Calculated properties

CH₄ on fluorinated bixbyite In₂O₃(111) (3.4 bridging F/nm²), 0.56 intact molecules per nm² / r2SCAN+rVV10 / net Bader charge of the adsorbate 0.01 e / vacuum level shift upon adsorption -0.11 eV
Si(nPr)(OMe)3 adsorbed on 4H-SiC(0001), with one OH on each top Si atom, 0.56 intact molecules per nm² / r2SCAN+rVV10 (remark: an idealized termination) / net Bader charge of the adsorbate 0.04 e / vacuum level shift upon adsorption -0.44 eV